DFT results

PdBrF [P3m1] by rev-vdW-DF2 => magnetization M 0.00 μ_B/atom
cubic perovskite KZnF$_3$ by r2SCAN, of the electrons alone, at long wavelengths => birefringence magnitude 0.000, real part of the refractive index 1.509; vs experimental value: refractive index = 1.53 (at 589 nm)